Computed values

Q: What does rev-vdW-DF2 give for the reaction TiCl4* + Si* → TiCl3* + SiCl* on Si/Ti-terminated C54-TiSi2(131) (axes a < b < c) (remark: the barrier may be too low, as DFT didn't follow the whole path)?
A: The stretched Ti-Cl bond length in the TS geometry (bond breaking) is 3.41 angstrom, the dTS(Cl-Si), forming bond is 2.55 angstrom, the magnitude of the imaginary vibrational wavenumber at the saddle point, slab kept rigid is 87 1/cm, the net Bader charge of the adsorbate at the transition state is -0.70 e and the ΔE_ZPE‡ for the forward reaction is -0.01 eV.

Q: What does ωB97M-V//ωB97X-D3(BJ) give for dissociative electron attachment to gas-phase SnF4(NH3) producing SnF4⁻ and NH3 (remark: not checked against measurements)?
A: The thermochemical reaction threshold ΔE(0 K) is -1.30 eV.

Task: estimate the PBEsol ΔSCF on r2SCAN geometries result for the Ga-As pair (Ga_i–As_N) in GaN (charge +3, atom: N with 5 Ga at 1.98 to 2.11 Å, 2.0 Å from the defect) (remark: such values missed their lab check).
Answer: EB(N 1s) − EB(N 1s, perfect crystal) 1.68 eV

Q: What does r2SCAN+rVV10//rev-vdW-DF2 give for the reaction AlH3Br* → AlH3* + Br* on Al-terminated γ-TiAl(110) (remark: this method puts whole depositions too far uphill; a bond is so stretched that an adsorbate may be little more than its pieces; the slab's lower magnetic state isn't used)?
A: The energy of reaction with all species adsorbed separately is 0.63 eV.